anatase titanium dioxide, N dopant on an O site, net spin 2 μB at charge +3 and 1 μB at charge +2, in a metastable form at charge +3
functional: DD-r2SCAN + one-dimensional multiphonon theory with HSE06 coupling
remark: one charge is never the lowest (negative U); one vibration describes it poorly; other routes probably dominate; depends on where the coupling is taken; such values missed their lab check badly, and real capture can be far faster
direct MPE electron capture cross section at room temperature (initial charge +3): 3.3e-18 cm²

monoclinic hafnium oxide, Si–W complex (Si_Hf–W_Hf), net spin 1 μB at charge -1 and 2 μB at charge -2, in a metastable form at charge -2
functional: HISS + one-dimensional multiphonon theory with HSE06 coupling
remark: may be a broken-symmetry spin state; such values missed their lab check badly, and real capture can be far faster
direct MPE electron capture cross section at room temperature (initial charge -1): 5.2e-17 cm²